Calculated properties

LAK with a full core hole on r²SCAN geometries run on a-InGaZnO₄ model prepared by cooling at 3 K/ps, O atom (neighbours Zn at 1.94 Å (which has 4 O), In at 2.07 Å (6 O), In at 2.10 Å (6 O)), pristine structure from quench run 3, 1 eV line broadening, absolute energy scale set by the measured peak of ZnO (remark: not checked against measurements; a learned potential made the glass) finished: O K-edge XANES peak height (absolute cross section, peak 1 of 5) = 0.94 Mb, O K-edge absorption cross section at the 2nd of 5 peaks = 0.83 Mb, absolute height of the 3rd of 5 oxygen K-edge absorption peaks = 0.64 Mb, peak absorption cross section σ_peak at the oxygen K edge (4th peak out of 5) = 0.35 Mb, peak absorption cross section σ_peak at the oxygen K edge (5th peak out of 5) = 0.38 Mb
r²SCAN with half a core hole run on amorphous mixed oxide of indium, gallium and zinc in the atomic proportions 1:1:4, O atom (neighbours Zn at 1.94 Å (which has 4 O), Zn at 1.97 Å (4 O), Zn at 2.13 Å (4 O), In at 2.13 Å (6 O)), pristine structure from quench run 1, 1 eV line broadening, absolute energy scale set by the measured peak of ZnO (remark: not checked against measurements; a learned potential made the glass) finished: O K-edge XANES peak height (absolute cross section, peak 1 of 4) = 0.98 Mb, O K-edge absorption cross section at the 2nd of 4 peaks = 0.94 Mb, absolute height of the 3rd of 4 oxygen K-edge absorption peaks = 1.07 Mb, peak absorption cross section σ_peak at the oxygen K edge (4th peak out of 4) = 0.55 Mb
r²SCAN with half a core hole run on amorphous Ga₂O₃, O atom (neighbours Ga at 1.85 Å (which has 4 O), Ga at 1.86 Å (4 O), Ga at 1.88 Å (4 O)), pristine structure from quench run 2, 1 eV line broadening, absolute energy scale set by the measured peak of ZnO (remark: not checked against measurements; a learned potential made the glass) finished: O K-edge XANES peak height (absolute cross section, peak 1 of 3) = 1.19 Mb, O K-edge absorption cross section at the 2nd of 3 peaks = 0.91 Mb, absolute height of the 3rd of 3 oxygen K-edge absorption peaks = 1.02 Mb
r²SCAN with a full core hole run on amorphous mixed oxide of indium, gallium and zinc in the atomic proportions 5:1:3, O atom (neighbours Ga at 1.97 Å (which has 6 O), In at 2.10 Å (6 O), In at 2.11 Å (6 O), In at 2.40 Å (5 O)), pristine structure from quench run 4, 1 eV line broadening, absolute energy scale set by the measured peak of ZnO (remark: not checked against measurements; a learned potential made the glass) finished: O K-edge XANES peak height (absolute cross section, peak 1 of 2) = 1.09 Mb, O K-edge absorption cross section at the 2nd of 2 peaks = 0.77 Mb
r²SCAN with a full core hole run on amorphous In-Ga-O with In:Ga = 1:1, O atom (neighbours Ga at 1.81 Å (which has 4 O), Ga at 1.83 Å (4 O), In at 2.19 Å (6 O); 1.63 Å from the defect) at an O vacancy (charge +2; the missing O was bonded to 1 In and 3 Ga; nearest metals In at 2.0 Å, Ga at 2.3 Å, Ga at 2.5 Å, Ga at 2.6 Å and Ga at 2.9 Å), convolved with a 1 eV broadening function, energies calibrated on the observed peak of ZnO (remark: not checked against measurements; a learned potential made the glass) finished: O K-edge XANES peak height (absolute cross section, peak 1 of 6) = 0.96 Mb, O K-edge absorption cross section at the 2nd of 6 peaks = 0.90 Mb, absolute height of the 3rd of 6 oxygen K-edge absorption peaks = 0.82 Mb, peak absorption cross section σ_peak at the oxygen K edge (4th peak out of 6) = 0.56 Mb, peak absorption cross section σ_peak at the oxygen K edge (5th peak out of 6) = 0.52 Mb, peak absorption cross section σ_peak at the oxygen K edge (6th peak out of 6) = 0.53 Mb
LAK with a full core hole on r²SCAN geometries run on amorphous mixed oxide of indium, gallium and zinc in the atomic proportions 2:1:2, O atom (neighbours Zn at 1.96 Å (which has 4 O), In at 2.08 Å (5 O), In at 2.09 Å (6 O); 3.01 Å from the defect) at an O vacancy (charge 0; the missing O was bonded to 1 In and 2 Ga; nearest metals Ga at 1.6 Å, Ga at 1.6 Å, In at 2.7 Å, Ga at 3.2 Å and Zn at 3.3 Å), convolved with a 1 eV broadening function, energies calibrated on the observed peak of ZnO (remark: not checked against measurements; a learned potential made the glass) finished: O K-edge XANES peak height (absolute cross section, peak 1 of 3) = 0.76 Mb, O K-edge absorption cross section at the 2nd of 3 peaks = 0.75 Mb, absolute height of the 3rd of 3 oxygen K-edge absorption peaks = 0.91 Mb
r²SCAN with a full core hole run on amorphous In-Ga-Zn oxide (In:Ga:Zn = 1:2:1), O atom (neighbours Ga at 1.90 Å (which has 4 O), In at 2.15 Å (6 O), In at 2.25 Å (5 O)), defect-free, quenched sample 3, 1 eV broadening, energy scale calibrated to ZnO's measured peak (remark: not checked against measurements; a learned potential made the glass) finished: O K-edge XANES peak height (absolute cross section, peak 1 of 2) = 1.16 Mb, O K-edge absorption cross section at the 2nd of 2 peaks = 0.79 Mb
LAK with a full core hole on r²SCAN geometries run on amorphous mixed oxide of indium, gallium and zinc in the atomic proportions 1:3:6, O atom (neighbours Zn at 1.91 Å (which has 4 O), Zn at 1.98 Å (4 O), Zn at 1.99 Å (4 O), Zn at 2.08 Å (5 O)), pristine structure from quench run 1, 1 eV line broadening, absolute energy scale set by the measured peak of ZnO (remark: not checked against measurements; a learned potential made the glass) finished: σ_peak of the O K-edge absorption (single peak) = 1.00 Mb
LAK with a full core hole on r²SCAN geometries run on amorphous mixed oxide of indium, gallium and zinc in the atomic proportions 10:1:1, O atom (neighbours Ga at 1.92 Å (which has 5 O), In at 2.12 Å (5 O), In at 2.22 Å (5 O), In at 2.43 Å (6 O)), pristine structure from quench run 2, 1 eV line broadening, absolute energy scale set by the measured peak of ZnO (remark: not checked against measurements; a learned potential made the glass) finished: O K-edge XANES peak height (absolute cross section, peak 1 of 2) = 0.93 Mb, O K-edge absorption cross section at the 2nd of 2 peaks = 0.75 Mb
r²SCAN with half a core hole run on amorphous In-Ga-O with In:Ga = 3:1, O atom (neighbours In at 2.03 Å (which has 5 O), In at 2.10 Å (6 O), In at 2.10 Å (6 O)), pristine structure from quench run 4, 1 eV line broadening, absolute energy scale set by the measured peak of ZnO (remark: not checked against measurements; a learned potential made the glass) finished: O K-edge XANES peak height (absolute cross section, peak 1 of 2) = 0.80 Mb, O K-edge absorption cross section at the 2nd of 2 peaks = 1.14 Mb